Computed values

According to r²SCAN+rVV10, an isolated slab with 6 metal-atom layers built from bulk P21/c Hf0.5Zr0.5O2 in the (010) orientation (Hf/Zr alternating plane by plane, 1×2 in-plane cell, unpassivated) (remark: not checked against measurements) has a surface excess stress parallel to the cell edge of length 5.11 Å (positive values indicate tension) of 0.84 N/m, a surface stress perpendicular to the 5.11 Å cell edge (tensile positive) of 4.83 N/m and a magnitude of the surface shear stress along the 5.11 Å cell edge of 0.38 N/m.

At the r²SCAN+rVV10 level, an isolated slab with 6 metal-atom layers built from bulk ferroelectric Pca21 HfO2 in the (010) orientation (ε_biaxial = +1.5%, bare slab, polar axis ∥ [001]) (remark: not checked against measurements; it may have no barrier to the lower form; only metastable) shows a surface excess stress parallel to the cell edge of length 5.11 Å (positive values indicate tension) of -2.65 N/m, a surface stress perpendicular to the 5.11 Å cell edge (tensile positive) of 0.95 N/m and a magnitude of the surface shear stress along the 5.11 Å cell edge of 0.00 N/m.